{"compound": "electron-induced loss of a singly charged fluorine cation from gas-phase XeF₂ leaving neutral XeF and 2 free electrons", "method": "r2SCAN-D4//ωB97X-D3(BJ)", "remark": "not checked against measurements", "thermochemical threshold at 0 K [eV]": 19.85}
{"compound": "dissociative electron ionization of gaseous Mn(allyl) to Mn⁺, an allyl radical and 2 electrons", "method": "B2GP-PLYP-D3(BJ)//ωB97X-D3(BJ)", "remark": "not checked against measurements", "thermochemical threshold at 0 K [eV]": 8.32}
{"compound": "gas-phase dissociative electron attachment e⁻ + GaMe(O2CH) → GaMe + O2CH⁻", "method": "B2GP-PLYP-D3(BJ)//ωB97X-D3(BJ)", "remark": "not checked against measurements", "thermochemical threshold at 0 K [eV]": -0.28}
{"compound": "gas-phase dissociative electron attachment e⁻ + Ga(CH2SiMe3)Cl2 → GaCl2⁻ + CH2SiMe3", "method": "PBE0-D3(BJ)//ωB97X-D3(BJ)", "remark": "not checked against measurements", "thermochemical threshold at 0 K [eV]": 0.22}
{"compound": "gas-phase dissociative electron attachment e⁻ + 1,3-C4F6 → CF2CFCFCF⁻ + F", "system": "parent molecule: hexafluoro-1,3-butadiene", "method": "r2SCAN-D4//ωB97X-D3(BJ)", "remark": "not checked against measurements", "thermochemical threshold at 0 K [eV]": 2.92}
{"compound": "F atom elimination from ClO₃F upon gas-phase electron capture to leave the ClO₃⁻ anion", "method": "PBE0-D3(BJ)//ωB97X-D3(BJ)", "remark": "not checked against measurements", "thermochemical threshold at 0 K [eV]": -1.24}
{"compound": "gas-phase dissociative ionization e⁻ + Et2S → CH3CHSCH2CH3 + H⁺ + 2 e⁻", "system": "parent molecule: diethyl sulfide", "method": "CCSD(T)//ωB97X-D3(BJ)", "remark": "not checked against measurements", "thermochemical threshold at 0 K [eV]": 17.52}
{"compound": "gas-phase dissociative ionization e⁻ + SiH3(StBu) → SiH3⁺ + StBu + 2 e⁻", "method": "B2GP-PLYP-D3(BJ)//ωB97X-D3(BJ)", "remark": "not checked against measurements", "thermochemical threshold at 0 K [eV]": 11.58}
{"compound": "dissociation of an isolated GeCl₃(NH₂) molecule into GeCl₂(NH₂) and Cl⁻ upon capture of a free electron", "method": "CCSD(T)//ωB97X-D3(BJ)", "remark": "not checked against measurements", "thermochemical threshold at 0 K [eV]": 0.39}
{"compound": "the gas-phase dissociative electron attachment e⁻ + Al(C5Me5)Me → Al(C5Me5) + CH3⁻", "method": "B2GP-PLYP-D3(BJ)//ωB97X-D3(BJ)", "remark": "not checked against measurements", "thermochemical threshold at 0 K [eV]": 1.09}
{"compound": "gas-phase dissociative electron attachment e⁻ + SiH3(SiMe3) → SiH3⁻ + SiMe3", "method": "PBE0-D3(BJ)//ωB97X-D3(BJ)", "remark": "not checked against measurements", "thermochemical threshold at 0 K [eV]": 1.93}
{"compound": "electron-induced loss of a singly charged hydrogen cation from gas-phase TiHCl₂ leaving neutral TiCl₂ and 2 free electrons", "method": "PBE0-D3(BJ)//ωB97X-D3(BJ)", "remark": "not checked against measurements", "thermochemical threshold at 0 K [eV]": 15.97}
{"compound": "gas-phase ion-pair formation e⁻ + GeH3(tBu) → GeH3⁻ + tBu⁺ + e⁻", "method": "PBE0-D3(BJ)//ωB97X-D3(BJ)", "remark": "not checked against measurements", "thermochemical threshold at 0 K [eV]": 7.96}
{"compound": "gas-phase dissociative ionization e⁻ + PH2(tBu) → PH(tBu) + H⁺ + 2 e⁻", "method": "ωB97M-V//ωB97X-D3(BJ)", "remark": "not checked against measurements", "thermochemical threshold at 0 K [eV]": 16.93}
{"compound": "gas-phase dissociative electron attachment e⁻ + BH2(OEt) → BH(OEt) + H⁻", "method": "ωB97M-V//ωB97X-D3(BJ)", "remark": "not checked against measurements", "thermochemical threshold at 0 K [eV]": 3.71}
{"compound": "gas-phase dissociative ionization e⁻ + SiMe3(O2CH) → SiMe3⁺ + O2CH + 2 e⁻", "method": "B2GP-PLYP-D3(BJ)//ωB97X-D3(BJ)", "remark": "not checked against measurements", "thermochemical threshold at 0 K [eV]": 11.67}